r²SCAN gives Cu4ZrSc5 in #99 an atomic volume of 18.4 Å³/atom.

r²SCAN gives the (210) surface of BiTiNbO6 in Pna21 a *NH3 adsorption energy ΔE from r2SCAN of -1.14 eV.

In experiments on BiCuOS (P4/nmm), the band gap is 1.07 eV (approximate). HSE gives BiCuOS in P4/nmm a calculated band gap of 1.43 eV.

r²SCAN predicts that In3YN4 in #8 has an atomic volume of 16.2 Å³/atom.

a search for hops corrected in HSE06 (with a learned potential, which alone relaxed some or all structures) predicts that Sc2In4O9 in P-3c1 (ion: O, by: vacancy, directions: 1) (remark: here with no correction for the supercell's size) has an O vacancy migration barrier along the lowest-energy path (HSE06) of 0.87 eV.

r²SCAN gives SnNbTi in #63 an atomic volume of 18.7 Å³/atom.

r²SCAN gives the (11-22) surface of ScHf in P-6m2 a vacuum work function of 3.48 eV.

r²SCAN predicts that GaCu2Sr in #166 has a bulk modulus K of 61 GPa.

a hydrogen-like model (on r²SCAN's band mass) predicts that a Li interstitial in Be2Ge2AsP3 in #5 (remark: a hydrogen-like estimate) has a DD-RSH-CAM donor ionization energy of 0.04 eV and a DD-RSH-CAM depth of the defect's deepest level from the nearer band edge of 0.04 eV.

r²SCAN gives BaZnCO3F2 in #176 a formation energy per atom of -2.57 eV per atom.

r²SCAN gives Ti2B3 in #63 a rigidity modulus of 236 GPa and a Young modulus of 534 GPa.

the study of doping limits (r²SCAN+rVV10, against HSE06's band edges) gives AlIn2As3 in #119 an n-type doping limit (E_CBM − EF) of -0.67 eV, a p-type dopability limit above the valence band edge of -0.44 eV and a max(n-type doping limit below CBM, p-type doping limit above VBM) of -0.44 eV.

HSE predicts that ZrCu2Li2Se4 in #12 has a calculated band gap of 0.54 eV.

HSE gives GeSiS3 in P21/c a calculated minimum vertical gap between the valence and conduction bands of 3.09 eV and a calculated band gap with SOC of 3.07 eV.

r²SCAN+rVV10 gives YTe2 in #129 a bulk modulus K of 65 GPa.

r²SCAN+rVV10 gives the (503) facet of cubic dinitrogen tetroxide a surface energy γ of 0.16 J m-2.